Calculated properties

formula & space group & case & theory & remark & surface energy [J/m2] \\
\hline
Mg5TeSe4 & I-4m2 & (118) surface & r²SCAN+rVV10 & - & 0.67 \\
MgLa3O(110) surface & Pm-3m & - & r²SCAN+rVV10 & - & 1.24 \\
hexagonal antiperovskite BiBa3N(10-10) surface & - & - & r²SCAN+rVV10 & - & 0.55 \\
Au6Sr2Ge3(11-26) surface & R-3c & - & r²SCAN & - & 0.65 \\
HgLa3O(010) surface & Imma & - & r²SCAN & - & 0.88 \\
InNi2Y2(211) surface & P4/mbm & no spin & r²SCAN & - & 1.25 \\
MnNiP2O7(110) surface & C2 & - & r²SCAN+U & - & 0.61 \\
In2Ni2La(104) surface & P4/nmm & no spin & r²SCAN & - & 1.10 \\
Sr2Sb(100) surface & I4/mmm & - & r²SCAN+rVV10 & - & 0.63 \\
AlNiTa4(211) surface & P4/mcc & no spin & r²SCAN & - & 2.66 \\
Ti7Ni6 & R-3m & (01-15) surface & r²SCAN & - & 2.23 \\
Hg6Dy(101) surface & P4/mmm & - & r²SCAN & - & 0.54 \\
Ti2SrBaO6(101) surface & P4/mmm & - & r²SCAN & - & 1.22 \\
AlYGeO5(130) surface & Pbam & - & r²SCAN & - & 1.57 \\
UCa3O6(112) surface & P2_1/c & - & r²SCAN & - & 1.10 \\
Ga8O18B4(20-1) surface & Cm & - & r²SCAN & may be polar & 0.80 \\
Bi2Sb2Te3Se3(0001) surface & R3m & - & r²SCAN+rVV10 & - & 0.17 \\
Ag2LaSb2(103) surface & P4/nmm & - & r²SCAN+rVV10 & perhaps lowered by a distortion & 0.66 \\
Pb3Sn & P-4m2 & (001) surface & r²SCAN & - & 0.33 \\
InSiS3(010) surface & P1 & - & r²SCAN+rVV10 & - & 0.48 \\
Al7Cu2Rh(111) surface & P4/mnc & - & r²SCAN & - & 1.38 \\
Fe3Zr2Si(0001) surface & P6_3/mmc & - & r²SCAN & - & 2.48 \\
WSrN3(010) surface & P1 & - & r²SCAN+rVV10 & may be polar & 1.43 \\
MoNdO4Br(01-1) surface & P-1 & - & r²SCAN & - & 0.43 \\